{"compound": "transition state in the aqueous cleavage of the Ge-H bond of Ge(GeH3)3-H (a cluster model of germanium) by water (helped by NH3)", "system": "3 further explicit waters, etchant at 1 mol/L, direct path with no adduct; at this point: Ge-O forms, Ge-H breaks and H transfer", "method": "ωB97M-V/SMD//B3LYP-D4", "Wiberg bond index of the Ge–H bond to the leaving group": 0.29, "IAO charge on the central Ge atom [e]": 0.32, "IAO atomic charge on the departing H atom [e]": -0.29, "Wiberg index for the partially formed Ge-O bond": 0.47}
{"compound": "transition state in the aqueous oxidation of the Ge-H bond of GeH(SiH3)2-H (a cluster model of SiGe) by H2O2 with F⁻", "system": "3 further explicit waters, etchant at 1 mol/L, its parts already together, one-step oxidation; at this point: Ge-O forms, H-O forms, Ge-H breaks, O-O breaks and H transfer", "method": "ωB97M-V/SMD//B3LYP-D4", "remark": "probably too high, as this functional overestimates saddles with a long O-O bond", "Wiberg bond index of the Ge–H bond to the leaving group": 0.60, "IAO charge on the central Ge atom [e]": 0.11, "IAO atomic charge on the departing H atom [e]": 0.06, "Wiberg index for the partially formed Ge-O bond": 0.14}